Calculated properties

HISS predicts that Au8Ag2InGa (C2/m) has an electronic DOS in a window of about ±0.4 eV centered on the Fermi energy of 0.231 states/eV per atom.

DFT-PBEsol predicts that Pd substituting for Ni in Ti2NiB2 (P4/mbm) (1 in 8) has a substitution energy of 0.2 eV.